When α-VIr (space group #65) (+2.4% uniaxial strain along [010], other dimensions held) is calculated with HSE, the density of states N(E) averaged over approximately EF ± 0.2 eV is 0.153 states/eV per atom, the average Fermi velocity is 5.086 10⁵ m/s, the total energy per atom referenced to zero strain is 11.86 meV per atom and the σ (uniaxial, tension positive) is 11.49 GPa.

We ran HSE on Pt3CuAl2 (space group P4/mmm) (on the lattice of Rh3CuAl2) and found that its density of states N(E) averaged over approximately EF ± 0.2 eV is 0.257 states/eV per atom.

When Tl₃InP₂Bi₂ (space group #5) is calculated with optB88-vdW, the density of states N(E) averaged over approximately EF ± 0.2 eV is 0.115 states/eV per atom.

When Hf₂TiMnAl₃ (space group #183) (+2% uniaxial strain along [11-20], other dimensions held) is calculated with GGA-PBEsol, the density of states N(E) averaged over approximately EF ± 0.2 eV is 0.770 states/eV per atom, the spin polarisation of the electronic states near the Fermi level is 32.58 %, the maximum spin magnetic moment on a single atom is 1.703 Bohr magnetons, the total energy per atom referenced to zero strain is 4.229 meV per atom and the σ (uniaxial, tension positive) is 3.856 GPa.

We ran HISS on SrNb₂Pt₂ (space group #139) and found that its density of states N(E) averaged over approximately EF ± 0.2 eV is 0.696 states/eV per atom.

We ran GGA-PBEsol on TaW₂CN₂ (space group #38) and found that its density of states N(E) averaged over approximately EF ± 0.2 eV is 0.332 states/eV per atom, its modulus of rigidity (Hill average) is 235.5 GPa, its E_VRH is 587.3 GPa, its orientationally averaged unscreened plasma frequency is 4.273 eV, its ρ0λ averaged over transport directions is 13.08 10⁻¹⁶ Ω m² and its VRH Poisson's ratio is 0.247.

When IrRhZnGa (space group #216) is calculated with vdW-DF2, the density of states N(E) averaged over approximately EF ± 0.2 eV is 0.303 states/eV per atom and the average Fermi velocity is 7.686 10⁵ m/s.

We ran DFT-LDA on SrPd₂As₂ (space group #139) and found that its density of states N(E) averaged over approximately EF ± 0.2 eV is 0.396 states/eV per atom.

When TiNi₂Si₂ (space group #139) is calculated with HSE, the density of states N(E) averaged over approximately EF ± 0.2 eV is 0.513 states/eV per atom, the modulus of rigidity (Hill average) is 62.30 GPa, the E_VRH is 167.8 GPa, the c11 is 211.3 GPa, the c12 is 157.4 GPa and the c13 is 156.0 GPa.

When D022-MgAl3 (space group I4/mmm) is calculated with GGA-PBEsol, the density of states N(E) averaged over approximately EF ± 0.2 eV is 0.388 states/eV per atom and the average Fermi velocity is 12.11 10⁵ m/s.

We ran AM05+SOC on HfSe (space group #194) and found that its density of states N(E) averaged over approximately EF ± 0.2 eV is 0.265 states/eV per atom.

When full-Heusler Co₂MnGa (+4.5% uniaxial strain along [111], other dimensions held) is calculated with GGA-PBEsol, the density of states N(E) averaged over approximately EF ± 0.2 eV is 0.620 states/eV per atom, the average Fermi velocity is 1.868 10⁵ m/s, the spin polarisation of the electronic states near the Fermi level is 66.80 %, the maximum spin magnetic moment on a single atom is 2.720 Bohr magnetons, the total energy per atom referenced to zero strain is 26.69 meV per atom and the σ (uniaxial, tension positive) is 15.74 GPa. As measured, unstrained Co2MnGa (L21, Fm-3m) has an ordered moment of 3 μB (for Mn).

We ran vdW-DF3-opt1 on TiRuCN (space group I-4m2) and found that its density of states N(E) averaged over approximately EF ± 0.2 eV is 0.698 states/eV per atom.

When TiRu3 (space group P63/mmc) is calculated with MS0, the density of states N(E) averaged over approximately EF ± 0.2 eV is 1.152 states/eV per atom.

We ran r²SCAN on MoNi (space group #51) (on the lattice of MoPt) and found that its density of states N(E) averaged over approximately EF ± 0.2 eV is 1.000 states/eV per atom and its average Fermi velocity is 2.911 10⁵ m/s.

We ran HSE on Ta₂ZnAl (space group #38) (+1% biaxial strain in the (001) plane) and found that its density of states N(E) averaged over approximately EF ± 0.2 eV is 0.346 states/eV per atom, its average Fermi velocity is 4.738 10⁵ m/s, its total energy per atom referenced to zero strain is 3.518 meV per atom and its half-trace of the in-plane stress tensor (compression negative) is 3.330 GPa.

We ran GGA-PBEsol on Ta2SiP (space group P4mm) and found that its density of states N(E) averaged over approximately EF ± 0.2 eV is 0.465 states/eV per atom, its average Fermi velocity is 4.488 10⁵ m/s, its modulus of rigidity (Hill average) is 99.50 GPa, its E_VRH is 252.0 GPa, its c11 is 275.3 GPa and its c12 is 122.2 GPa.

When MoNiAl (space group P-6m2) is calculated with HSE, the density of states N(E) averaged over approximately EF ± 0.2 eV is 0.632 states/eV per atom, the spin polarisation of the electronic states near the Fermi level is 32.10 % and the maximum spin magnetic moment on a single atom is 0.828 Bohr magnetons.

When Cd₂SnPbGe₂P₂As₂ (space group #1) (-1.6% biaxial strain in the (100) plane) is calculated with r²SCAN, the density of states N(E) averaged over approximately EF ± 0.2 eV is 0.057 states/eV per atom, the total energy per atom referenced to zero strain is 4.080 meV per atom and the half-trace of the in-plane stress tensor (compression negative) is -1.717 GPa.

When Ti₂Nb₂N₃ (space group #12) is calculated with GGA-PBEsol, the density of states N(E) averaged over approximately EF ± 0.2 eV is 0.465 states/eV per atom, the modulus of rigidity (Hill average) is 133.5 GPa, the E_VRH is 342.6 GPa, the VRH Poisson's ratio is 0.283, the polycrystalline P-wave velocity is 7.976 km s⁻¹ and the transverse sound velocity vt of the polycrystalline aggregate is 4.389 km s⁻¹.

When CaIr₂SiP (space group #107) (on the lattice of CaCo2SiP) is calculated with optB88-vdW, the density of states N(E) averaged over approximately EF ± 0.2 eV is 0.335 states/eV per atom.

When VTi₂SiC₄ (space group #156) (on the lattice of WTi2SiC4) is calculated with GGA-PBEsol, the density of states N(E) averaged over approximately EF ± 0.2 eV is 0.450 states/eV per atom.

When Hg₃SnS₂Te₂ (space group #156) (at 6 GPa) is calculated with vdW-DF3-opt2, the density of states N(E) averaged over approximately EF ± 0.2 eV is 0.223 states/eV per atom.

When LaRh₂Si₂C (space group #139) (on the lattice of LaRh2Si2N) is calculated with HSE, the density of states N(E) averaged over approximately EF ± 0.2 eV is 0.376 states/eV per atom.